{"formula": "low-density amorphous InGaZnO₄ (5.53 g/cm³)", "case": "Ga atom (bonded to 4 O; 2.95 Å from the defect) at an O vacancy (charge 0; the missing O was bonded to 1 Ga and 2 Zn; nearest metals Ga at 1.4 Å, Zn at 1.8 Å, Ga at 2.9 Å, Zn at 3.1 Å and Ga at 3.8 Å)", "xc": "DFT-r2SCAN", "remark": "such values missed their lab check; a learned potential made the glass; the sign means little, as η is near 1", "quadrupole coupling C_Q of ⁷¹Ga [MHz]": 6.7, "field-gradient asymmetry η": 0.96}
{"formula": "dissociation step *CH₃C(C)CHCCH₂ → *CH₃C(C)CH + *CH₂C on the (0001) facet of Ru", "xc": "harmonic transition-state theory on rev-vdW-DF2", "remark": "this method missed its lab check on barriers", "log10 of the forward rate constant in s⁻¹ (200 °C)": 6.3, "log10 of the forward rate constant in s⁻¹ (300 °C)": 7.5, "log10 of the forward rate constant in s⁻¹ (400 °C)": 8.4, "log10 of the backward rate constant in s⁻¹ (300 °C, per site at unit coverages)": 5.4}
{"formula": "baddeleyite (ZrO₂)", "case": "complex of a F-for-O substitution and a N-for-O substitution, global-minimum configuration found for each charge state", "xc": "DD-r2SCAN", "remark": "the pair may not be bound; its two charges lie on unlike sites or axes; not checked against measurements", "transition level above valence band (+3/0) [eV]": 1.99, "pressure coefficient of the transition level's height above the valence band (+3/0) [meV/GPa]": -1, "pressure coefficient of the transition level's depth below the conduction band (+3/0) [meV/GPa]": 3}
{"formula": "amorphous HfO2 with 6.7 OH per nm²", "case": "reaction C6H11* + H2 → C6H12 + H* at a full inhibitor layer of 3-hexyne (bound by hexyne + H* → C6H11*; 2.5 per nm²), 1.19 nm² cell, gas at 10 Pa", "xc": "transition-state theory on r2SCAN+rVV10", "remark": "this method missed its lab check on layers' densities and losses; a higher saddle may lie on the way; one patch of a glass that a learned potential made; with estimated vibrations", "log10 of the prefactor of the reaction from the adsorbed state in s⁻¹ (250 °C)": 11.7, "log10 of the rate constant of the reaction from the adsorbed state in s⁻¹ (250 °C)": -16.1}
{"formula": "methylated amorphous SiO₂ with 2.8 × 10¹⁴ Si-CH₃/cm² and 1.4 × 10¹⁴ OH/cm² (SiOCH model)", "case": "reaction nPrCOOH → C4H7O2* + H* (by O-H scission, opening one of the surface's Si-O bonds; nPrCOOH = butanoic acid), 1.45 nm² surface unit cell", "xc": "rev-vdW-DF2//r2SCAN+rVV10", "remark": "not checked against measurements; one patch of a glass that a learned potential made; the slab may have a lower form", "reaction energy (from the separated reactants to the adsorbed products) [eV]": 0.17}
{"formula": "MoCl4 adsorbed on Mo(110) precovered with 23.2 B per nm²", "case": "1.12 nm² cell", "xc": "optB88-vdW//rev-vdW-DF2", "remark": "the same calculation in rev-vdW-DF2 missed its lab check on clean surfaces; an adsorbed state may be short-lived", "adsorption energy (negative if bound) [eV]": -3.63}
{"formula": "W2/(OH + H)/Si(100)-(2×1) (one pair on each dimer, all OH on the same side of the row)", "case": "most stable structure found, including reactions with the surface", "xc": "rev-vdW-DF2", "remark": "the same calculation in r2SCAN+rVV10 missed its lab check; an atom lies within the surface; it reacts with the surface, and a lower structure may well be missing", "binding energy per atom against isolated adatoms (positive if bound) [eV]": 0.56, "energy per atom relative to the bulk metal [eV]": 3.25, "binding energy per atom against free atoms (positive if bound) [eV]": 5.48}